Computed values

Compound & Space group & Theory & Remark & Energy of formation [eV/atom] \\
\hline
RbPCl6 & C2/m, #12 & RPA@r²SCAN & doubtful: it includes the strain energy of another functional's geometry & -1.05 \\